Computed values

When a Cl atom (bonded to Al of the surface) of reacted SiCl4 (split into Cl3Si (on Al and O) and Cl (on Al)) on pristine α-Al<sub>2</sub>O<sub>3</sub>(0001) (adsorbed at a surface density of 0.73 × 10¹⁴ per cm²) is calculated with r2SCAN+rVV10 (remark: other products may be lower), the bond length Cl-Al (to the surface) is 2.14 Å and the height above the adsorbate-free surface's top heavy atom is 2.6 Å.
When a Cl atom (bonded to Al, and to Ta of the surface; one of 2 alike) of intact adsorbed AlCl3 on clean, distorted cubic TaN(100) surface (adsorbed at a surface density of 0.65 × 10¹⁴ per cm²) is calculated with r2SCAN+rVV10 (remark: the thin slab distorts; the surface is metastable, as it has a lower form), the bond length Cl-Al is 2.21 Å, the bond length Cl-Ta (to the surface) is 2.65 Å and the height above the adsorbate-free surface's top heavy atom is 2.0 Å.
We ran r2SCAN+rVV10 on a Cl atom (bonded to Al and 2 Ru of the surface) of reacted WOCl4 (split into Cl3OW (on Al and Ru) and Cl (on Al and Ru)) on bare, unpassivated (110) RuAl (adsorbed at a surface density of 1.00 × 10¹⁴ per cm²) (remark: other products may be lower) and found that its bond length Cl-Al (to the surface) is 2.46 Å, its shortest bond length Cl-Ru (to the surface) is 2.47 Å, its longest bond length Cl-Ru (to the surface) is 2.49 Å and its height above the adsorbate-free surface's top heavy atom is 1.9 Å.
When a Cl atom (bonded to Al) of intact adsorbed AlCl3 on α-cristobalite SiO2(101) with 4.9 single silanols per nm² (coverage 0.61 per nm²) is calculated with r2SCAN+rVV10, the bond length Cl-Al is 2.09 Å and the height above the adsorbate-free surface's top heavy atom is 2.8 Å.
When a Cl atom (bonded to Al of the surface; one of 2 alike) of reacted SnCl4 (split into Cl3Sn (on Al and Ni) and Cl (on Al and Ni)) on bare, unpassivated (110) NiAl (adsorbed at a surface density of 1.08 × 10¹⁴ per cm²) is calculated with r2SCAN+rVV10 (remark: other products may be lower), the bond length Cl-Al (to the surface) is 2.27 Å and the height above the adsorbate-free surface's top heavy atom is 2.4 Å.
When a Cl atom (bonded to Al; one of 2 alike) of intact adsorbed AlCl3 on (2×2)-O_fcc/Ir(111) at θ_O = 0.25 (adsorbed at a surface density of 0.98 × 10¹⁴ per cm²) is calculated with r2SCAN+rVV10, the bond length Cl-Al is 2.09 Å and the height above the adsorbate-free surface's top heavy atom is 2.7 Å.
When a Cl atom (bonded to Al, and to Al of the surface) of intact adsorbed AlMe2Cl on bare AlN(10-10) (coverage 1.08 per nm²) is calculated with r2SCAN+rVV10 (remark: at best metastable, as a reacted form is lower), the bond length Cl-Al is 2.36 Å, the bond length Cl-Al (to the surface) is 2.36 Å and the height above the adsorbate-free surface's top heavy atom is 2.1 Å.
We ran r2SCAN+rVV10 on a Cl atom (bonded to Al of the surface) of reacted SiCl4 (split into Cl3Si (on Al) and Cl (on Al)) on bare Al(111) (coverage 0.91 per nm²) (remark: other products may be lower) and found that its bond length Cl-Al (to the surface) is 2.19 Å and its height above the adsorbate-free surface's top heavy atom is 2.6 Å.
We ran r2SCAN+rVV10 on a Cl atom (in AlCl2; bonded to Al, and to Rh of the surface) of the adsorbed product of the step AlCl3 → AlCl2* + Cl* on clean Rh(111) surface (adsorbed at a surface density of 1.01 × 10¹⁴ per cm²) (remark: the product may have lower forms) and found that its bond length Cl-Al is 2.24 Å, its bond length Cl-Rh (to the surface) is 2.46 Å and its height above the adsorbate-free surface's top heavy atom is 2.6 Å.